r2SCAN+SOC gives a neutral Zr vacancy (site 2 of 3) in Hf5Zr3C8 (P3m1) (48-atom cell, from the pure elements) (remark: doubtful: it includes the strain energy of another functional's geometry) a defect formation energy of 8.03 eV.
MS-B86bl predicts that a (010)-oriented AuCa3Pd2 surface (Cmmm) (7.4 Å film) has an electron work function of 2.83 eV.
r2SCAN gives Bi2Pd9Zn (P4/mmm) a lattice parameter a of 4.040 Å and a cell length c of 11.98 Å.
r2SCAN gives a Mo substitutional on Sc in SScZr (P4/nmm) (1 in 8) a density of states within about 0.4 eV of the Fermi energy of 0.753 states/eV per atom.
PBEsol gives Bi substituting for Pb (4-fold site) in Pb7F12Br2 (P-6) (1 in 14) (remark: doubtful: the cell's symmetry or starting geometry may have kept it from a lower structure) a computed maximum gap around the Fermi energy of 2.545 eV and a computed electronic gap between occupied and empty levels of 0.000 eV.
PBEsol predicts that an In substitutional on Si (9-fold site) in LaNi6Si4 (P-6m2) (1 in 12) has a substitution energy of 2.04 eV.
r2SCAN+rVV10 gives Pt2Te2Se3S5 (P1) a bulk modulus of 36 GPa.
HSE06 predicts that a (010)-oriented Ag5BaZn2 surface (Immm) (7.6 Å film) (remark: doubtful) has a density of states within about 0.2 eV of the Fermi energy of 0.446 states/eV per atom.
r2SCAN gives a (100)-oriented NTa2Zr surface (P4/nmm) (9.9 Å film) a γ_surf of 2.63 J/m².
HSE03 gives a film with its surfaces parallel to the (10-10) planes of As2In2Mg (about 10 Å thick (on the ordered crystal's own axes)) a computed band gap Eg of 0.00 eV.
r2SCAN gives AgS3SeY5 (Cm) a Se–neighbour distance averaged over the 6 closest atoms of 2.893 Å and a S–neighbour distance averaged over the 6 closest atoms of 2.791 Å.
PBEsol predicts that a (11-20)-oriented Co2CuNi surface (P3m1) (3.7 Å film) has a net magnetic moment μ of 1.11 Bohr magnetons per atom.
r2SCAN+D3(BJ) predicts that Al4MgPd5 (P4/mmm) has an enthalpy of formation of -0.90 eV per atom.
r2SCAN predicts that Zr8PdPt7Sn2Ge2Si4 (Cm) has a hole effective mass (harmonic mean over directions) of 0.436 m_e and an excess enthalpy over a mechanical mixture of Pm Zr4Pt4SnGeSi2 and Pm Zr4Pd4SnGeSi2 of 1.914 meV per atom.
PBEsol predicts that a Br substitutional on Se (site 2 of 2) in Ca5MnSe6 (C2/m) (1 in 18) has a net spin magnetic moment per cell of 14 Bohr magnetons and a maximum site-projected spin moment of 4.387 Bohr magnetons.
HSE06 predicts that Cu4K2Nb2Se7Te (Cm) (far pair) has a computed maximum gap around the Fermi energy of 2.220 eV, a computed electronic gap between occupied and empty levels of 2.220 eV and an energy change ΔE on forming the pair from isolated defects of -0.007 eV.